Simulation summary

bare Co(0001), reaction [C6H5N]H* + Hf(NMe2)4 → [C6H5N]Hf(NMe2)3* + HNMe2 (Hf(NMe2)4 = tetrakis(dimethylamido)hafnium) at a full inhibitor layer of aniline (bound by aniline → C6H6N* + ½ H2; 2.0 per nm²), 1.47 nm² cell by r2SCAN+rVV10 (remark: not checked against measurements) => final-state energy with products adsorbed, relative to reactants at infinite separation -0.56 eV
amorphous Si:H at 10 at.% H concentration (cell composition H12Si108), reaction Si-Si + HF → Si-F + H-Si of one molecule with one Si-Si bond, at a 2.36 Å bond chosen as representative, where the Si under attack is bound to 4 Si and the departing Si to 4 Si, the latter's back bonds at 88°, 102° and 111° to the bond by r2SCAN on r2SCAN+rVV10 geometries (remark: barely checked against measurements; a learned potential made the glass; some cells of the glass have a lower form; probably about 0.2 eV too low, to judge by coupled cluster on molecules; the highest of 2 saddles) => barrier height ΔE‡ relative to the infinitely separated molecule and glass 1.76 eV
cubic Y2O3 (Ia-3), N on O's site, charge 0, spin 1/2, about C1 symmetry, nucleus: Y with 5 O at 2.22 to 2.33 Å and 1 N at 2.42 Å, 2.42 Å from the atom with the most spin by DD-PBE0 on HSE06 geometries (remark: the isotropic part lacks core polarization) => isotropic hyperfine constant a of yttrium-89 -28.6 MHz, anisotropic ⁸⁹Y hyperfine parameter b (A∥ = a + 2b) -7.67 MHz
Ru(CH3C(O)CHC(CH2)O)* → Ru* + CH3C(O)CHC(CH2)O* on Ru(10-15) by optB88-vdW//rev-vdW-DF2 (remark: this method puts whole depositions too far uphill) => reaction energy relative to isolated adsorbed species, without coadsorbate interactions 0.28 eV
polar orthorhombic (Pca21) Hf0.5Zr0.5O2 with Ga on 12.5% of the cation sites and compensating vacancies on 3.12% of the O sites, zero stress, single Hf14Zr14Ga4O62 SQS, lowest-energy unconstrained switching path found, 32 f.u. reversed by GGA-PBEsol (remark: not checked against measurements) => polarization reversal barrier 58.6 meV per formula unit
electron attachment to an isolated GeF2(NH2) molecule with dissociation into neutral GeF2 and the NH2⁻ anion by ωB97M-V//ωB97X-D3(BJ) (remark: not checked against measurements) => thermodynamic threshold energy at 0 K 0.61 eV
H3O⁺-assisted hydrolysis of Si(OH)2F–OSi(OH)3 (a cluster mimicking SiO2) at the Si–O bond in water, extra explicit waters: 3, etchant: 1 M, mechanism: associative by r2SCAN-D4/SMD//B3LYP-D4 (remark: this method missed its lab check; the change with temperature is unreliable; probably too high, as the hydronium must stay beside the bond) => decadic logarithm of the Eyring–Polanyi rate per bond in s⁻¹ at 80 °C with etchant at 1 mol dm⁻³ 0.5, decadic logarithm of the Eyring–Polanyi rate per bond in s⁻¹ at 160 °C with etchant at 1 mol dm⁻³ 0.6
pair of neutral In and Au atoms in vacuum, b = 0 trajectory on the lowest electronic state found, as a function of relative translational energy by scalar-relativistic CCSD(T) (remark: not checked against measurements) => r_min(E = 1 eV) 1.984 Å, r_min(E = 3 eV) 1.906 Å, r_min(E = 10 eV) 1.746 Å, r_min(E = 30 eV) 1.539 Å, r_min(E = 100 eV) 1.272 Å, r_min(E = 300 eV) 1.014 Å
Ta2AlC (P63/mmc), Ru migration by the vacancy mechanism, on Al's site, paired with a vacancy of Al by optB86b-vdW on r2SCAN geometries (remark: not checked against measurements; the host rearranges differently round the pair and the lone vacancy) => solute–vacancy binding energy (positive = attractive) -0.01 eV
amorphous InZnO_x (In/Zn = 1/1), Zn atom (bonded to 5 O; 2.37 Å from the defect) at interstitial H (charge -1; as a hydroxyl; nearest metals Zn at 2.4 Å, Zn at 2.4 Å, Zn at 2.5 Å, In at 2.7 Å and In at 3.0 Å) by LAK on r2SCAN geometries (remark: such values missed their lab check; a learned potential made the glass; it may ionize in a larger cell; metals trap two of the electrons, and in HSE06 such forms are almost never as stable as charge +1) => ⁶⁷Zn quadrupolar coupling constant C_Q 23.0 MHz
bixbyite In2O3, In-site Cu, charge 0, spin 1, on the In site with 6 O at a mean 2.18 Å, about S6 symmetry, nucleus: Cu with 6 O at 2.05 to 2.06 Å, part of the defect and with the most spin by r2SCAN on HSE06 geometries (remark: transition-metal guests' couplings missed their lab check; much of the isotropic part may be the PAW potential's error; the orbital term is left out, and may be large) => ⁶³Cu isotropic hyperfine constant -249 MHz
H at an interstitial site in amorphous In-Ga-Zn oxide (In:Ga:Zn = 1:2:1 at. ratio), mean over 3 sites with 1 In + 1 Ga + 1 Zn around the hydroxyl's O, Fermi level at the conduction band minimum, against ½H2 by HSE (remark: a learned potential made the glass; not checked against measurements) => E_f (q = +1) -0.20 eV
monoclinic HfO2(-111) ALD starting surface with 2.3 terminal hydroxyls and 2.3 bridging hydroxyls (OH) per nm², reaction O-HfBr3* + H2O → O-HfBr2(OH)* + HBr (co-reactant's ligand exchange; following O-H* + HfBr4 → O-HfBr3* + HBr; the grafted Hf is bonded to two O and one OH of the surface), surface supercell of 1.31 nm² by transition-state theory on ωB97M-V//r2SCAN+rVV10 (remark: r2SCAN+rVV10 missed its lab check on barriers; a higher saddle may lie on the way; a lower path may exist; other bonds change too; the barrier may be largely the molecule's release from another site; the products lie above the transition state) => log10(k/s⁻¹) from the adsorbed state at 100 °C -7.7, log10(k/s⁻¹) from the adsorbed state at 200 °C -3.2, log10(k/s⁻¹) from the adsorbed state at 300 °C -0.3, log10(k/s⁻¹) from the adsorbed state at 400 °C 1.7
gas-phase reaction GaF3(NCMe) → GaF3 + MeCN, NCMe: acetonitrile by PBE0-D3(BJ) => Ga-L bond length in the reactant (L = leaving ligand, bound through N) 2.044 Å, total Mayer-Wiberg bond order to the leaving ligand 0.43, compliance-based force constant of the bond that breaks 110 N/m, total Bader charge of the departing ligand in the reactant complex 0.12 e, D_e (frozen fragment geometries) 141 kJ mol⁻¹
slab of Ge(111) whose top-layer atoms are each capped with one H, etch step (*Ge)SiHF2 + HF(g) → *GeH + SiHF3(g) (HF breaking the last Si-Ge back bond), in-plane cell area of 1.25 nm² by rev-vdW-DF2//r2SCAN+rVV10 (remark: r2SCAN+rVV10 missed its lab check on barriers) => energy barrier from the adsorbed reactants to the transition state 1.26 eV, transition-state energy relative to the separated reactants 1.03 eV, reverse activation energy relative to the adsorbed products 2.31 eV
the gas-phase dissociation Cp⁺ → C5H4 (SMILES [C]1C=CC=C1) + H⁺, parent molecule: cyclopentadienyl radical by ωB97M-V//ωB97X-D3(BJ) (remark: not checked against measurements) => ΔE_diss(0 K) 9.98 eV
SiH2(NMe2)2 adsorbed on hydroxylated anatase TiO2(001), with 4.7 terminal OH per nm², undissociated, 0.78 molecules/nm² by HSE06-D3//r2SCAN+rVV10 (remark: not checked against measurements; the real surface's reconstruction is left out) => adsorption energy, negative when adsorption is favourable -1.50 eV
pair of neutral C and N atoms in vacuum, lowest potential curve found, separated-atom asymptote set to zero by scalar-relativistic Hartree-Fock (remark: not checked against measurements) => interaction energy at a separation of 0.25 Å 663.7 eV, interaction energy at a separation of 0.3 Å 447.1 eV, interaction energy at a separation of 0.35 Å 317.5 eV, interaction energy at a separation of 0.4 Å 235.3 eV, interaction energy at a separation of 0.45 Å 179.0 eV, interaction energy at a separation of 0.5 Å 133.6 eV
Nb (Im-3m), Be on Nb's site at the top of the slip by 1/2[1-11] on (110) by r²SCAN => Bader charge of Be at the site nearest the fault plane -0.14 e, d_min(Be–X) at the site nearest the fault plane, X = any neighboring atom 2.653 Å, Bader charge on Be in the bulk-like region far from the fault -0.13 e, nearest-neighbor distance of Be far from the fault 2.804 Å, V_rel (far from the fault) -7.2 Å3
oxygen vacancy near the interface of silicon (110) with SiO2, site in the amorphous SiO2 film, 0.6 Å off interface 2, CN = 2 (Si) by TASK (remark: one site in one model; one charge is only metastable; not converged with the cell's size; the same calculation in HSE06 missed its lab check) => Fermi energy relative to the Si VBM at which charge states +2 and +1 are equally stable -0.32 eV, Fermi energy relative to the Si VBM at which charge states +2 and 0 are equally stable -1.56 eV
CH2OH(ads) → CHOH(ads) + H(ads) on Al-terminated θ-phase CuAl2(001) by rev-vdW-DF2 (remark: not checked against measurements) => reaction energy relative to isolated adsorbed species, without coadsorbate interactions 0.03 eV
InSb (F-43m), Mn on In's site at the intrinsic stacking fault on (111), charge -1 by r²SCAN => magnetic moment of the manganese atom on the lattice site closest to the fault 4.49 μ_B, local magnetic moment on Mn in the bulk-like region away from the fault 4.48 μ_B
amorphous InGaZnO4 cooled from the melt at 3 K/ps, Ga atom (bonded to 4 O; 3.28 Å from the defect) at interstitial H (charge +1; as a hydroxyl; nearest metals Zn at 2.3 Å, Ga at 2.4 Å, In at 2.5 Å, In at 2.8 Å and Zn at 3.0 Å) by HSE06 on r2SCAN geometries (remark: such values missed their lab check; a learned potential made the glass; includes a lasting rearrangement of the glass) => ⁷¹Ga C_Q -14.6 MHz
SiO2/4H-SiC(11-20) interface, C atom (bonded to 4 Si at 1.87 to 1.88 Å; 0.8 Å into the 4H-SiC from the interface) in a stack by PBEsol ΔSCF on HSE06 geometries (remark: atoms' shifts narrowly missed their lab check; one small model of the interface) => C 1s core-level shift with respect to the mean binding energy in the 4H-SiC interior 0.12 eV, C 1s ΔBE (initial state only, vs. 4H-SiC interior average) -0.15 eV, C 1s final-state shift vs. the mean BE inside the 4H-SiC 0.27 eV
LaPd (No. 63), DFT-r2SCAN optimised structure, a_0 < c_0 < b_0 by r²SCAN => areal ballistic conductance for transport normal to the (001) plane 0.724 ×10¹⁵ S/m², areal ballistic conductance for transport normal to the (100) plane 0.551 ×10¹⁵ S/m², areal ballistic conductance for transport normal to the (010) plane 0.504 ×10¹⁵ S/m², areal ballistic conductance for transport normal to the (110) plane 0.563 ×10¹⁵ S/m², areal ballistic conductance for transport normal to the (101) plane 0.674 ×10¹⁵ S/m², areal ballistic conductance for transport normal to the (011) plane 0.690 ×10¹⁵ S/m²
Al2O3/In0.5Ga0.5As(110), Al atom (bonded to 5 O at 1.76 to 2.00 Å; 5.4 Å into the amorphous Al2O3 from the interface) in a stack by r2SCAN ΔSCF on HSE06 geometries (remark: atoms' shifts narrowly missed their lab check; one small model of the interface; the alloy is an ordered stand-in; the frozen core made Al's shifts 12% off in test molecules) => aluminum 2p binding energy minus its average over the interior of the amorphous Al2O3 layer -0.19 eV
Zn in place of one Si atom 2.5 Å below the Si-terminated tetragonal MoSi2(112) surface by BEEF-vdW on rescaled rev-vdW-DF2 geometries (remark: the same calculation in rev-vdW-DF2 missed its lab check on pure metals) => formation energy of substitutional Zn on the Si site (referenced to the elemental solids) 1.20 eV, energy change on moving the impurity to this site from an equivalent site 4.4 Å below the surface -0.08 eV
otherwise H-covered Si(110), reaction Ge2H6(g) → Ge2H5* + H* (dissociative adsorption) at two top atoms that surface each other across a trough (bare Si and bare Si), 1.25 nm² cell by rev-vdW-DF2//r2SCAN+rVV10 (remark: not checked against measurements) => adsorption energy prior to reaction, negative for binding -0.49 eV, overall reaction energy, from the separated reactants to the product -2.63 eV
Hf0.5Zr0.5O2 with the monoclinic P21/c structure, Ba acceptors on 3.12% of the cation sublattice, O-site vacancies (1.56%) providing charge compensation, in-plane cell vectors of the polar phase's (001) plane scaled by +1% biaxial strain, own orientation of lowest energy, one special quasi-random Zr16Hf15BaO63 cell by GGA-PBEsol (remark: not checked against measurements) => average clamped static dielectric constant 20.6, static ε_zz at fixed strain, z along the film normal, the long axis along z and the twofold axis normal to z 17.2, mean high-frequency relative permittivity 5.14, smallest eigenvalue of the static ε_r tensor at zero strain change 16.9, intermediate principal static dielectric constant (strain-clamped) 22.4, maximum principal static dielectric constant, strain-clamped 22.7
gaseous AsO2Cl⁻, doublet, anion of: chlorodioxoarsenic by ωB97X-D3(BJ) => Hirshfeld atomic charge of As 0.29 e, Hirshfeld charge per O atom -0.48 e, Hirshfeld atomic charge of Cl -0.33 e, unpaired spin population on arsenic from Hirshfeld analysis 0.39, per-atom O Hirshfeld spin population 0.24, unpaired spin population on chlorine from Hirshfeld analysis 0.12
β-Si3N4(0001) with 6.0 Si-H and 6.0 NH per nm², reaction Si-H* + BuSH → Si-SBu* + H2 (BuSH = butanethiol), 1.50 nm² cell by r2SCAN+rVV10 => H-H separation at the saddle point (bond formed in the reaction) 0.93 Å, S–Si separation at the saddle point for the bond that forms 2.59 Å, d_TS(Si–H) of the bond cleaved in the reaction 1.71 Å, d_TS(S–H) of the bond cleaved in the reaction 1.74 Å, TS imaginary frequency (lower bound) 840 1/cm, zero-point energy of the transition state less that of the separated reactants -0.03 eV
uncovered (110) face of molybdenum, C atom (bonded to H and 2 C, and to Mo of the surface; one of 2 alike) of intact adsorbed HfCp2Me2, coverage 0.89 × 10¹⁴ cm⁻² by r2SCAN+rVV10 (remark: partly dissociated, with a bond stretched by over 18%; at best metastable, as a reacted form is lower) => C-H bond distance 1.08 Å, smallest bond length d(C–C) 1.39 Å, upper end of the C–C bond-length range 1.48 Å, bond length between adsorbate C and surface Mo 2.46 Å, z coordinate relative to the highest non-hydrogen atom of the slab without adsorbate 2.5 Å